Computed values

GGA-PBEsol run on Mg₄Zn₄S₃O₂SeTe₂ [Pmm2] finished: enthalpy of formation = -1.03 eV atom⁻¹
r²SCAN run on HfPt₆Cu [P4/mmm] finished: lattice parameter a = 3.947 Å, c = 7.833 Å